PBEsol ΔSCF on r2SCAN+rVV10 geometries run on clean C54-TiSi2(001) slab, surface Ti atom (bonded to 8 Si, and to Si and Br of the adsorbate; level with the adsorbate-free surface's top heavy atom; one of 2 alike) beside reacted SiBr4 (split into Br2Si (on Si and Ti) and 2 × Br (on Ti)), surface concentration Γ = 0.64 nm⁻² (remark: its lab check passed, but had no case like this; the thin slab distorts; the surface is metastable, as it has a lower form; its calibration, in a metal, may not carry over; other products may be lower) finished: Ti 2p3/2 binding energy (referenced to the Fermi level, calibrated to one measured line) = 453.77 eV
r2SCAN+rVV10//rev-vdW-DF2 run on reaction Co(tmeda)Cl2* → Co(CH3N(CH3)CH2CHN(CH3)CH3)Cl2* + H* on Si-terminated CoSi2(111) precovered with 5.4 CH3 per nm², 1.49 nm² cell, tmeda: tetramethylethylenediamine (remark: the same calculation in rev-vdW-DF2 missed its lab check on clean surfaces' barriers; the surface itself rearranges; only an estimate, as no saddle converged) finished: activation energy from the adsorbed reactant = 1.51 eV
PBEsol run on (Nd, Al) co-substituted perovskite BaTiO3 (4 Nd on Ba sites and 4 Al on Ti sites per 8 formula units), one SQS, stress-free, space group Cc (remark: not checked against measurements) finished: lowest optical phonon frequency ω(Γ) for the 40-atom cell with no LO-TO correction = 60 1/cm, highest long-wavelength optical phonon frequency (40-atom cell, no longitudinal-transverse splitting) = 795 1/cm
ωB97M-V/SMD//B3LYP-D4 run on transition state for hydrolytic cleavage of the W-O bond of the WO2(OH)-OWO2OH cluster of WO3 under acid attack by H3O⁺ in water, 4 further explicit waters, etchant at 1 mol/L, hydrolysis; at this point: W-O breaks (remark: the vibrations don't confirm a saddle) finished: W-O Wiberg bond order (bond to the leaving group) = 0.04, q_IAO(central W) = 2.11 e, IAO charge on the leaving O = -0.66 e
LAK on r2SCAN geometries run on a-Ga-Zn-O (cation ratio Ga:Zn = 1:1), O atom (bonded to 4 Zn at 1.94 to 1.99 Å), no defects, quench #7 (remark: such values missed their lab check; a learned potential made the glass) finished: ¹⁷O quadrupolar coupling constant C_Q = 0.74 MHz
LAK on r2SCAN geometries run on a-In-Zn-O (cation ratio In:Zn = 1:3), metal with a share of the trapped electrons at an O vacancy (charge 0) (remark: such values missed their lab check, which had only other elements; a learned potential made the glass; most sites may ionize in a larger cell; some sites include a lasting rearrangement of the glass) finished: average magnitude of C_Q = e²qQ/h for ¹¹⁵In over 23 sites where the species is In = 216 MHz, unsigned quadrupolar coupling C_Q of the ¹¹⁵In nucleus, lowest value among 23 sites where the species is In = 117 MHz, maximum magnitude of the ¹¹⁵In quadrupolar coupling constant C_Q over 23 In sites = 298 MHz, 1σ dispersion in the magnitude of C_Q (e²qQ/h) for ¹¹⁵In over 23 indium sites = 53 MHz, site-averaged magnitude of C_Q for ¹¹⁵In coordinated to 3 O (3 sites) = 275 MHz, site-averaged magnitude of C_Q for ¹¹⁵In coordinated to 4 O (15 sites) = 203 MHz
LAK on r2SCAN geometries run on amorphous In-Ga oxide (In:Ga = 2:1), O atom (bonded to 3 In and 1 Ga at 2.09 to 2.29 Å), defect-free, quenched sample 4 (remark: such values missed their lab check; a learned potential made the glass) finished: ¹⁷O quadrupolar coupling constant C_Q = 2.63 MHz
TASK on r2SCAN+rVV10 geometries run on metal-ferroelectric-metal stack of (111)-oriented Pca2_1 Hf0.5Zr0.5O2 and Pt(111) electrodes at zero bias, 6 cation planes thick, ordered alloy, fcc Pt strained to fit the film, abrupt single-domain model, polarization counted from cubic fluorite, with 1/2 H added for each outermost cation at its top interface, polarized away from the top interface (remark: not checked against measurements) finished: E_z in the film (+z along the out-of-plane polarization) = 1.9 MV/cm